Computed values

According to r²SCAN, GaN (P63mc) (wurtzite structure, under a constant hydrostatic pressure of 4 GPa, in shear on (0001) along [1-100], other stresses relaxed, stress and strain counted from the hydrostatic state) has a Ga-N bond length (most elongated bond of this type) under a shear strain of 17.5% of 1.968 Å, a Ga-N bond length (most elongated bond of this type) under a shear strain of 21% of 1.982 Å, a Ga-N bond length (most elongated bond of this type) under a shear strain of 24.5% of 1.997 Å, a Ga-N bond length (most elongated bond of this type) under a shear strain of 28% of 2.017 Å, a Ga-N bond length (most elongated bond of this type) under a shear strain of 31.5% of 2.047 Å and a Ga-N bond length (most elongated bond of this type) under a shear strain of 33% of 2.068 Å. At the r²SCAN+rVV10 level, a shorted metal-ferroelectric-metal structure of Pca2_1 HfO₂(001) with Zr-terminated ZrN(111) as top and bottom electrodes (8 cation planes thick, rock-salt ZrN strained to fit the film, abrupt single-domain model, polarization counted from cubic fluorite) (remark: the same calculation in HSE06 missed its lab check; the electrode is strained by up to 6.9%) shows an electron barrier height for polarization directed away from the interface of 1.17 eV, a conduction-band offset from the electrode Fermi level (P toward the interface) of 0.63 eV, a hole injection barrier at the electrode from which the polarization points away of 3.76 eV and a hole SBH at the interface on the head side of the polarization vector of 4.30 eV. At the HSE06 on r²SCAN geometries level, an In atom (bonded to 6 O; 3.41 Å from the defect) at interstitial H (charge -1; as a hydroxyl; nearest metals Zn at 2.3 Å, In at 2.5 Å, In at 2.8 Å, Zn at 2.8 Å and Ga at 3.1 Å) in amorphous mixed oxide of indium, gallium and zinc in the atomic proportions 1:1:2 (remark: such values missed their lab check, which had only other elements; a learned potential made the glass; it may ionize in a larger cell; metals trap two of the electrons, and in HSE06 such forms are almost never as stable as charge +1; includes a lasting rearrangement of the glass) shows a ¹¹⁵In quadrupolar coupling constant C_Q of 153 MHz. According to HISS, a Te_{O} center in monoclinic zirconia (on the O site with 4 Zr neighbours at a mean 2.21 Å, net spin 1 μB at charge +5 and 0 μB at charge +4, in a metastable form at charge +4) (remark: it has rearranged away from the named sites; one charge is never the lowest (negative U); an unsure charge correction; such values missed their lab check) has a vertical transition energy for radiative electron capture, initial charge state +5 of 3.37 eV and a vertical defect-to-conduction-band transition energy, initial charge +4 of 5.38 eV. At the ωB97M-V//ωB97X-D3(BJ) level, the gas-phase dissociation BHEt⁺ → BEt⁺ (rearranged) + H (remark: not checked against measurements) shows a reaction energy for dissociation at 0 K of 4.90 eV. At the DD-PBE0 on HSE06 geometries level, N on O's site next to interstitial Cu in α-quartz SiO2 (P3221) (charge +2, spin 1, about C1 symmetry, nucleus: Cu with 1 N at 1.85 Å and 2 O at 1.91 to 2.21 Å, part of the defect, 1.85 Å from the atom with the most spin) shows a spin density integrated over the atom's Voronoi cell of 0.841 electrons. According to DD-r²SCAN, an Au_{Hf} center in monoclinic hafnium oxide (P2₁/c, no. 14) (net spin 0 μB at charge +1 and 1 μB at charge 0, in a metastable form at charge 0) (remark: one charge is never the lowest (negative U); the host also self-traps holes; such barriers missed their lab check, and real ones can be far lower) has an E_b,p (classical, CC diagram, q = 0 before capture) of 0.12 eV and a Marcus-theory energy barrier to hole capture, initial charge 0 of 0.09 eV. According to r²SCAN on r²SCAN+rVV10 geometries, a C atom (in C13H17HfO; bonded to H, 2 C and Hf; one of 8 alike) of the adsorbed product of the step Si-H* + Hf(MeCp)2Me(OMe) → Si-Hf(MeCp)2(OMe)* + CH4 on (2×1)-reconstructed Si(100) surface with each dimer atom capped by one H (coverage 0.85 per nm²) (remark: the product may have lower forms) has a Bader effective charge of carbon in the ground state of -0.13 e, a final-state Bader charge of C, including the core-hole charge of -1.28 e, an increase in the adsorbate's Bader electron population with the core hole (an overestimate of the charge transfer) of 0.22 and a CLS_max − CLS_min for C 1s over like atoms (initial state) of 0.31 eV. At the rev-vdW-DF2 level, tantalum (Im3̄m, no. 229) shows a cohesive energy of 8.26 eV per atom. In experiments on it, the cohesive energy is 8.1 eV per atom (0 K). According to r²SCAN+rVV10//rev-vdW-DF2, the (102) surface of NiSi (Pnma) (outer planes as cut: Si/Si/Ni/Si at depths of 0.0/0.1/0.3/0.4 Å, axes: 5.2 × 3.4 × 5.6 Å) (remark: not checked against measurements) has a vacuum work function of 4.79 eV. Measurements on NiSi (Pnma) find a work function of 4.82 eV. According to r²SCAN, a Taᵢ center in ceria (CeO₂) (remark: the spin is unsure; a lower state may be missing) has a number of singly occupied orbitals in the +5 charge state of 0.0 and a number of singly occupied orbitals in the +3 charge state of 2. According to LDA, ilmenite CaZrO₃ (stress-free) (remark: not checked against measurements; the ilmenite-type cell's phonons weren't tested) has a ΔE vs. perovskite of 100.9 meV per formula unit. According to r²SCAN+rVV10, polar orthorhombic ZrO₂ (space group 29) with a cation-site Si fraction of 6.25% (clamped to the polar phase's (111) plane at +1% biaxial strain, in its own lowest orientation, one quasi-random Zr30Si2O64 cell) (remark: not checked against measurements; the polar phase is strongly distorted; the best-oriented polar phase is strongly distorted) has a film energy relative to the polar orthorhombic phase (Pca2_1) film of 0.0 meV per formula unit. At the PBEsol level, wurtzite GaN with Sr on 25% of the cation sites and Hf on 25% of the cation sites (stress-free, one quasi-random Ga24Sr12Hf12N48 cell) (remark: not checked against measurements) shows a clamped static relative permittivity perpendicular to the c axis of 13.07 and a low-frequency dielectric constant for E ∥ c, clamped cell of 16.08. According to PBEsol, a La_{Al} center in α-alumina (R3̄c, no. 167) (neutral, La relaxed off the site) has a length of each of the 3 shortest La–O contacts, counting neighbors of La and of its unrelaxed position of 2.13 Å, a spring constant for stretching between lanthanum and each of the 3 closest oxygen atoms adjacent to it or to its initial position of 14.7 eV/Å², an interatomic distance between La and the 4th through 6th closest of the oxygen atoms adjacent to it or to its unrelaxed position of 2.48 Å and a k_stretch(La–O) for the 4th–6th closest O to La among those adjacent to it or to its initial site of 2.6 eV/Å². According to LAK on r²SCAN geometries, an In atom (bonded to 6 O; 2.95 Å from the defect) at interstitial H (charge -1; as a hydroxyl; nearest metals Zn at 2.5 Å, In at 2.7 Å, Zn at 2.7 Å, In at 3.0 Å and Ga at 3.1 Å) in amorphous mixed oxide of indium, gallium and zinc in the atomic proportions 2:2:1 (remark: such values missed their lab check, which had only other elements; a learned potential made the glass; metals trap two of the electrons, and in HSE06 such forms are almost never as stable as charge +1) has a ¹¹⁵In quadrupolar coupling constant C_Q of -227 MHz. At the r²SCAN+rVV10 level, 5-atom Mo cluster on the W(110) surface (unreacted with the surface) (remark: this method missed its lab check) shows an energy of the heaped or upright form less the flat-lying form of 1.90 eV. According to RPBE on rescaled r²SCAN geometries, a free-standing 1.11 nm thick (111) film of iridium (Fm3̄m, no. 225) (5 atomic layers, with 7.8 F atoms/nm² adsorbed in an ordered layer on the top face, 300 K, current along [10-1]) (remark: not checked against measurements) has a width-normalized ballistic conductance at ΔE_F = -0.2 eV of 21.0 G₀/nm, a width-normalized ballistic conductance at ΔE_F = -0.1 eV of 22.1 G₀/nm, a width-normalized ballistic conductance at ΔE_F = +0.1 eV of 19.6 G₀/nm and a width-normalized ballistic conductance at ΔE_F = +0.2 eV of 19.9 G₀/nm. At the HSE06 on r²SCAN geometries level, a Zn atom (bonded to 4 O; to 5 O without the defect; 2.38 Å from the defect) at an O vacancy holding one H (charge +1; as H on metal; the missing O was bonded to 2 In and 2 Zn; nearest metals Zn at 2.0 Å, In at 2.3 Å, Zn at 2.4 Å, In at 2.5 Å and Zn at 2.9 Å) in amorphous In-Ga-Zn oxide (In:Ga:Zn = 5:1:6) (remark: such values missed their lab check; a learned potential made the glass) shows a QCC C_Q for Zn-67 of 47.5 MHz. According to HISS, O_i in a-In-Ga-Zn-O (In:Ga:Zn = 2:1:3) (at a site where it rests at charge 0 as a peroxide ion, with O bonded to Zn at 1.90 Å, Zn at 2.05 Å, and O bonded to Zn at 2.08 Å, Zn at 2.12 Å, In at 2.14 Å) (remark: a learned potential made the glass; not checked against measurements, and a related check on crystals missed; a single hole may be bound too weakly; one site in one model) has an effective electron–electron correlation energy U of -0.05 eV. At the B3LYP-D4/C-PCM level, the Si–Cl bond-breaking reaction between the F⁻ anion and SiCl(OH)₂-Cl with water as solvent (3 further explicit waters, etchant at 1 mol/L, associative path) (remark: this method missed its lab check) shows a rise in G at 25 °C evaluated between the same two points as the ωB97M-V barrier of 40.0 kJ/mol. According to HSE06, substitutional N on the O site in amorphous In-Ga-O (In:Ga = 2:1) (mean over sites) (remark: a learned potential made the glass; not checked against measurements, and a related check on crystals missed; the sites that gave a value needn't be typical) has a ΔE_rxn of O vacancy filling (½N₂ reference, charge 0 → -1, E_F = E_C, negative when favored) of 0.58 eV and a ΔE_rxn of O vacancy filling (½N₂ reference, charge +2 → -1, E_F = E_C, negative when favored) of 1.11 eV. At the scalar-relativistic LDA level, the isolated neutral Mg–Pt diatomic system (lowest electronic state found, relative to the separate atoms) (remark: not checked against measurements) shows an interaction energy at a separation of 0.6 Å of 756.5 eV, an interaction energy at a separation of 0.7 Å of 444.8 eV and an interaction energy at a separation of 0.8 Å of 272.1 eV. At the LAK on r²SCAN geometries level, diamond-structure Ge (Fd-3m) in which B replaces 0.781% of the atoms (N_B = 3.4×10²⁰ cm⁻³) (periodic array of neutral dopants, at the undoped r2SCAN lattice, no spin-orbit coupling, conduction band edge taken at L) (remark: the same calculation in HSE06 missed its lab check) shows a calculated hole-induced band gap change in the pristine host (jellium model, equal carrier density) of 0.002 eV, an increase in the optical gap ΔE_g,opt (undoped host, equal hole density in jellium) of 0.408 eV, an optical effective mass for the same hole doping modelled by a uniform neutralising background instead of dopants of 0.279 m₀ and a bare plasma energy of the undoped host with the same number of holes in jellium of 1.30 eV.